Computed values

## C19H19FeN (P21)
r2SCAN+rVV10 results
field gradient Vzz (N): -8.45 ×10²¹ V/m²
field gradient's asymmetry (N): 0.21
quadrupole coupling size (N): 4.18 MHz
highest NQR line (N): 3.35 MHz
field gradient Vzz (Fe): 11.1 ×10²¹ V/m²
field gradient's asymmetry (Fe): 0.10

## TlIF (P21/c)
r2SCAN+rVV10 results
field gradient Vzz (Tl): 9.79 ×10²¹ V/m²
field gradient's asymmetry (Tl): 0.52
field gradient Vzz (I): 124 ×10²¹ V/m²
field gradient's asymmetry (I): 0.06
quadrupole coupling size (I): 2066 MHz
highest NQR line (I): 620 MHz